Crystal & Symmetry & Functional & Calculated band gap [eV] \\
\hline
Al$_2$B & R$\bar{3}$m & HSE & 0.00 \\